First-principles data

We ran r2SCAN+rVV10 on propane adsorbed on α-cristobalite SiO2(101) with 4.9 single silanols per nm² (molecular adsorption, coverage 0.61 nm⁻²) and found that its minimum non-bonding separation of adsorbate H from surface O is 2.72 angstrom.

When EtOH adsorbed on bare α-MoO3(010) (molecular adsorption, coverage 0.77 nm⁻²) is calculated with r2SCAN+rVV10, the minimum non-bonding separation of adsorbate H from surface O is 2.27 angstrom.

When Co(acac)3 on α-Al₂O₃(0001) bearing 15.3 nm⁻² bridging OH (molecular adsorption, coverage 0.73 nm⁻²) is calculated with r2SCAN+rVV10, the minimum non-bonding separation of adsorbate H from surface O is 2.11 angstrom.

When TiN(111) with 1 ML O on the next N sites, H on 1/3 of the O, and adsorbed C₂H₆ (molecular adsorption, coverage 1.08 nm⁻²) is calculated with r2SCAN+rVV10 (remark: an idealized termination), the minimum non-bonding separation of adsorbate H from surface O is 2.46 angstrom, the largest-magnitude change in C-H bond length on adsorption (signed) is 0.004 angstrom and the largest adsorption-induced change in C-C bond length is 0.002 angstrom.